{"compound": "amorphous SiO2 surface with Si-CH3 species at an areal density of 4.1 nm⁻²", "system": "O atom (in a molecule with no bond to the surface; bonded to H and C; donating an H bond to O) of intact adsorbed hexafluoroacetylacetone (enol), coverage 0.69 per nm²", "method": "HSE06 ΔSCF on r2SCAN+rVV10 geometries", "remark": "not checked against measurements; one small patch, and a learned potential made the glass; at best metastable, as a reacted form is lower", "core-level O 1s binding-energy shift (relative to O bonded to H and C in gaseous Hhfac) [eV]": -1.31}
{"compound": "decomposition SiHI2* → SiHI* + I* over Ni-terminated δ-Ni2Si(100), indexed with b < a < c", "method": "r2SCAN+rVV10//rev-vdW-DF2", "remark": "the same calculation in rev-vdW-DF2 missed its lab check; no saddle was found on the path; further bonds break past the saddle", "maximum energy along the proposed reaction path, relative to the adsorbed reactant [eV]": 0.01}